{"compound": "polar orthorhombic (Pca21) ZrO2", "system": "clamped to the polar phase's (111) plane at +1% biaxial strain, in its own lowest orientation", "method": "r2SCAN+rVV10", "average Bader charge of Zr [e]": 2.69, "average Bader charge of O [e]": -1.35}